Simulation summary

When SnAg₂Rb₂Te₄ (Fmm2) is calculated with r2SCAN+rVV10 shifted to the HSE06 gap, the calculated onset–gap separation (E_onset − E_gap) is 0.56 eV, the direct-transition absorption onset at α = 10 × 10⁴ cm⁻¹ is 2.04 eV, the α_direct at λ = 589 nm is 14 per μm and the photovoltaic efficiency limit of a 0.5 μm film from direct optical transitions is 19.5 %.
When Al₅CuLa (P4/mmm) is calculated with r²SCAN, the optical absorption per unit volume of a small spherical particle in water between 400 and 700 nm is 11 μm²/μm³ and the optical absorption per unit volume of a small spherical particle in water between 700 and 1350 nm is 4.7 μm²/μm³.